Simulation summary

crystal	space group	case	theory	result
Bi2In2Sb2Te9	-	Sn substituting for Bi in a sheet, 1 in 4	DFT-PBEsol	lattice constant a 4.253 Å; lattice constant b 11.22 Å; height between the outermost atoms 7.415 Å; mean distance from the doped site to its 6 nearest neighbours 3.048 Å; change in area per atom -0.989 %
hexagonal Mg₃AlB₈	P6/mmm	-	DFT (LDA)	density of states within about 0.4 eV of the Fermi level 0.189 states/eV per atom